First-principles data

AlMn$_{6}$Ge (P4/mmm) / r2SCAN meta-GGA / unscreened plasma frequency 3.39 eV / Fermi-surface rms average of v$_{F}$ 3.60 ×10⁵ m/s / electrical resistivity times electron MFP 16.5 ×10⁻¹⁶ Ω m² / min. plasma freq. 1.67 eV / ω$_{p}$,max 3.98 eV / resistivity × MFP along the best axis 12.0 ×10⁻¹⁶ Ω m²
LuCo4B4 (P42/nmc) / r2SCAN meta-GGA / unscreened plasma frequency 2.10 eV / Fermi-surface rms average of v$_{F}$ 2.18 ×10⁵ m/s / electrical resistivity times electron MFP 28.0 ×10⁻¹⁶ Ω m² / min. plasma freq. 1.18 eV / ω$_{p}$,max 2.44 eV / resistivity × MFP along the best axis 21.7 ×10⁻¹⁶ Ω m²
Nb2PdAu (P4/mmm) / r2SCAN meta-GGA / unscreened plasma frequency 6.24 eV / Fermi-surface rms average of v$_{F}$ 6.30 ×10⁵ m/s / electrical resistivity times electron MFP 8.48 ×10⁻¹⁶ Ω m² / min. plasma freq. 5.46 eV / ω$_{p}$,max 6.59 eV / resistivity × MFP along the best axis 7.40 ×10⁻¹⁶ Ω m²
La2Au4SnBi (P-3m1) / r2SCAN meta-GGA / unscreened plasma frequency 3.39 eV / Fermi-surface rms average of v$_{F}$ 5.34 ×10⁵ m/s / electrical resistivity times electron MFP 24.5 ×10⁻¹⁶ Ω m² / min. plasma freq. 2.71 eV / ω$_{p}$,max 3.69 eV / resistivity × MFP along the best axis 20.9 ×10⁻¹⁶ Ω m²